Calculated properties

Formula, Space group, Case, Theory, Remark, Result
InGaPSb, #156, -, PET-OMAD-S (machine-learned potential), -, shear modulus (Hill average) 26.74 GPa; Young's modulus (Hill average) 69.08 GPa; elastic constant C11 93.10 GPa; elastic constant C12 41.39 GPa; elastic constant C13 29.14 GPa; elastic constant C33 112.3 GPa
Si5C4Ge, #156, under 8 GPa pressure, MACE-MPA-0 (machine-learned potential), -, volume 11.6 Å³/atom
InSbSeTe2, Imm2, -, DFT-PBE, -, volume 29.9 Å³/atom
CSi3, #156, "ε_[0001] = -1.2%, uniaxial", DFT-PBEsol, -, lattice constant a 3.374 Å; lattice constant c 5.854 Å; density 2.770 g/cm³; mean distance to the nearest neighbour 2.015 Å; shortest distance from Si to its first shell of neighbours 1.903 Å; longest distance from Si to its first shell of neighbours 2.333 Å
W4S7Se, #156, +1% biaxial (0001) strain at constant perpendicular cell length, GFN1-xTB (tight binding), -, "hole mass (harmonic mean over directions) 0.731 m_e; energy relative to the unstrained cell 2.521 meV/atom; mean in-plane stress, positive in tension 2.312 GPa"
La3TiAl2O9, #65, ε_biax = +0.8% in the (001) plane, DFT-r2SCAN, -, lattice constant a 5.452 Å; lattice constant b 16.40 Å; lattice constant c 3.836 Å; density 6.415 g/cm³; mean distance to the nearest neighbour 2.048 Å; shortest distance from Ti to its first shell of neighbours 1.918 Å
CoAl3, #123, "ε = +2.4% along [100], all other strain components zero", EAM (force field), -, "energy relative to the unstrained cell 4.004 meV/atom; uniaxial stress, positive in tension 3.384 GPa"
Mg2CdZnO4, #6, -, DFT-PBEsol, without LO-TO splitting, highest zone-center phonon 583 cm-1
NiAl (nickel monoaluminide), #166, using the PtAl cell parameters, DFT (LDA), -, density of states within about 0.2 eV of the Fermi level 0.449 states/eV per atom; mean Fermi velocity 5.947 10⁵ m/s; largest spin moment on one atom 0.000 μB
FeNiB2, Amm2, -0.5% biaxial strain in the (001) plane, DFT (LDA), -, calculated band gap 0.00 eV
RuCoNiSi6, #156, "ε_[0001] = -1.5%, uniaxial", DFT-PBE, -, volume 13.7 Å³/atom
anatase-type zirconium(IV) oxide, #141, ε_biax = -3% in the (110) plane, DFT-PBE, -, electron effective mass 0.59 m_e